DFT results

| Formula | Theory | Length of the newly formed Si–S bond in the first product [Å] | MBO(Si–S) for the new bond in the first product | Hirshfeld charge of Si in the first product [e] | r(H–I) for the bond formed in the second product [Å] | Mayer bond order of the new H-I bond in the second product |
|---|---|---|---|---|---|---|
| the gas-phase protolysis SiH2I2 + CH3SH → SiH2ISCH3 + HI | ωB97X-D3(BJ) | 2.10 | 1.20 | 0.26 | 1.61 | 0.99 |